DFT results

Q: What does GGA-PBEsol give for the cobalt platinum palladium silicide CoPtPd2Si4 (Pm) (under uniaxial strain of -2% in the [010] direction)?
A: The maximum distance from Si to its first-shell neighbors is 2.624 Å and the mean transverse normal strain is 0.834 %.

Task: estimate the GGA-PBEsol result for SnSi7 (Pm) (-0.5% biaxial strain in the (001) plane).
Answer: maximum distance from Si to its first-shell neighbors 2.560 Å and perpendicular strain ε_⊥ along the (001) normal 0.286 %

Q: What does r²SCAN give for SiO2 (C2221) (-3% biaxial strain in the (100) plane)?
A: The maximum distance from Si to its first-shell neighbors is 1.617 Å and the perpendicular strain ε_⊥ along the (100) normal is -1.202 %.

Q: What does GGA-PBE give for the titanium cobalt silicide TiCoSi (Pnma) (under uniaxial strain of +3% in the [010] direction)?
A: The maximum distance from Si to its first-shell neighbors is 2.668 Å and the mean transverse normal strain is -0.895 %.

Task: estimate the LDA result for ordered Ge1.5Si1.5N4 (C2) (under uniaxial strain of +2.4% in the [001] direction).
Answer: maximum distance from Si to its first-shell neighbors 1.758 Å and mean transverse normal strain -0.881 %

Task: estimate the GGA-PBE result for ZrTi2Si2Ge (Cmmm) (under uniaxial strain of +1.5% in the [100] direction).
Answer: maximum distance from Si to its first-shell neighbors 3.035 Å and mean transverse normal strain -0.537 %

Q: What does GGA-PBEsol give for PtNiGeSi (Pmn21)?
A: The maximum distance from Si to its first-shell neighbors is 2.843 Å.

Task: estimate the GGA-PBE result for ordered Ge0.5Si2.5N4 (Pm) (-0.75% equibiaxial strain in (001)).
Answer: maximum distance from Si to its first-shell neighbors 1.764 Å and perpendicular strain ε_⊥ along the (001) normal 0.549 %

Task: estimate the GGA-PBEsol result for alpha-ZrSi.
Answer: maximum distance from Si to its first-shell neighbors 2.902 Å

Q: What does GGA-PBEsol give for SnSiO4 (P21/c) (+2% uniaxial strain along [100])?
A: The maximum distance from Si to its first-shell neighbors is 1.895 Å and the mean transverse normal strain is -0.526 %.

Q: What does GGA-PBE give for the hafnium titanium molybdenum silicide Hf2TiMoSi4 (Pmmm) (9 GPa)?
A: The maximum distance from Si to its first-shell neighbors is 2.977 Å and the ΔV/V_0 is -5.761 %.

Q: What does r²SCAN give for WGeSi (Ibam) (+1.2% uniaxial strain along [010])?
A: The maximum distance from Si to its first-shell neighbors is 2.750 Å and the mean transverse normal strain is -0.153 %.

Task: estimate the r²SCAN result for forsterite (Mg2SiO4) (Pnma).
Answer: maximum distance from Si to its first-shell neighbors 1.659 Å

Q: What does GGA-PBE give for SnGeSi4O12 (C2) (+1% biaxial strain in the (001) plane)?
A: The maximum distance from Si to its first-shell neighbors is 1.648 Å and the perpendicular strain ε_⊥ along the (001) normal is -0.071 %.

Q: What does GGA-PBE give for the calcium magnesium silicide CaMgSi (Pnma) (under uniaxial strain of +2.4% in the [001] direction)?
A: The maximum distance from Si to its first-shell neighbors is 3.208 Å and the mean transverse normal strain is -0.507 %.

Task: estimate the GGA-PBE result for ordered Hf0.25Ti0.75Ge0.5Si1.5 (P2) (3 GPa).
Answer: maximum distance from Si to its first-shell neighbors 3.311 Å and ΔV/V_0 -2.165 %

Task: estimate the GGA-PBE result for SiGe (P21/m) (-1.2% biaxial strain in the (001) plane).
Answer: maximum distance from Si to its first-shell neighbors 2.430 Å and perpendicular strain ε_⊥ along the (001) normal 0.575 %

Q: What does LDA give for Ge2SiN4 (Pm) (+2% uniaxial strain along [010])?
A: The maximum distance from Si to its first-shell neighbors is 1.792 Å and the mean transverse normal strain is -0.409 %.

Task: estimate the GGA-PBEsol result for the palladium nickel silicide PdNi3Si4 (Pm) (under uniaxial strain of -2% in the [001] direction).
Answer: maximum distance from Si to its first-shell neighbors 2.773 Å and mean transverse normal strain 0.677 %

Task: estimate the GGA-PBEsol result for the cobalt palladium silicide CoPd3Si4 (Pm) (-2.4% equibiaxial strain in (001)).
Answer: maximum distance from Si to its first-shell neighbors 2.762 Å and perpendicular strain ε_⊥ along the (001) normal 2.624 %

Q: What does r²SCAN give for the cobalt palladium nickel silicide CoPdNi2Si8 (Cm) (+1.6% equibiaxial strain in (010))?
A: The maximum distance from Si to its first-shell neighbors is 2.956 Å and the perpendicular strain ε_⊥ along the (010) normal is -1.267 %.

Task: estimate the GGA-PBEsol result for the titanium silicide TiSi (Cmmm) (under uniaxial strain of -1.2% in the [001] direction).
Answer: maximum distance from Si to its first-shell neighbors 2.794 Å and mean transverse normal strain 0.456 %

Q: What does GGA-PBEsol give for ZrSi2 (Cmcm) (+0.5% biaxial strain in the (001) plane)?
A: The maximum distance from Si to its first-shell neighbors is 2.967 Å and the perpendicular strain ε_⊥ along the (001) normal is -0.282 %.

Task: estimate the GGA-PBE result for GeSi2N4 (Pm) (under uniaxial strain of -3% in the [001] direction).
Answer: maximum distance from Si to its first-shell neighbors 1.790 Å and mean transverse normal strain 0.885 %

Task: estimate the GGA-PBE result for ordered Ge0.5Si0.5O2 (C2) (under uniaxial strain of +0.75% in the [100] direction).
Answer: maximum distance from Si to its first-shell neighbors 1.648 Å and mean transverse normal strain -0.206 %

Q: What does GGA-PBEsol give for the platinum palladium nickel silicide Pt2PdNiSi4 (Pm) (-2% equibiaxial strain in (100))?
A: The maximum distance from Si to its first-shell neighbors is 2.697 Å and the perpendicular strain ε_⊥ along the (100) normal is 2.212 %.

Task: estimate the GGA-PBE result for the cobalt nickel silicide CoNiSi2 (Pmc21) (+1.5% equibiaxial strain in (010)).
Answer: maximum distance from Si to its first-shell neighbors 2.654 Å and perpendicular strain ε_⊥ along the (010) normal -1.285 %

Q: What does PBE+D3(BJ) give for orthorhombic SiS2 (Ibam) (+2.4% equibiaxial strain in (001))?
A: The maximum distance from Si to its first-shell neighbors is 2.143 Å and the perpendicular strain ε_⊥ along the (001) normal is -0.015 %.

Q: What does GGA-PBEsol give for GeSi2O6 (C222) (at 3 GPa)?
A: The maximum distance from Si to its first-shell neighbors is 1.623 Å and the ΔV/V_0 is -2.553 %.

Q: What does GGA-PBE give for SnCSi2O8 (C2) (-2.25% equibiaxial strain in (001))?
A: The maximum distance from Si to its first-shell neighbors is 1.658 Å and the perpendicular strain ε_⊥ along the (001) normal is 1.314 %.

Task: estimate the GGA-PBEsol result for ordered Ge0.1Si0.9 (Cm) (1.5 GPa).
Answer: maximum distance from Si to its first-shell neighbors 2.392 Å and ΔV/V_0 -1.573 %

Task: estimate the GGA-PBEsol result for ordered Zr0.125Ti0.875Si (Amm2).
Answer: maximum distance from Si to its first-shell neighbors 3.108 Å